DFT results

r²SCAN gives an In atom (with a share of the trapped electrons; neighbours O at 2.13, 2.26, 2.32, 2.33 and 2.60 Å; nearest metal In at 2.93 Å; 2.01 Å from the defect) at an O vacancy holding one H (charge -1; as H on metal; the missing O was bonded to 2 In, 1 Ga and 1 Zn; nearest metals In at 1.6 Å, In at 2.0 Å, Zn at 2.2 Å, Ga at 3.3 Å and Ga at 3.4 Å) in InGaZnO₄ with an amorphous structure (remark: not checked against measurements; a learned potential made the glass; metals trap two of the electrons, and in HSE06 such forms are almost never as stable as charge +1; without the cell's charged background, about 0.2 eV higher per unit of positive charge; with the core hole its sign may differ) a ΔE_B(In 1s, initial state) with respect to the pristine-film In average of 0.03 eV and an In 1s binding energy shift without final-state effects, relative to the same atom in the absence of the defect of 0.12 eV.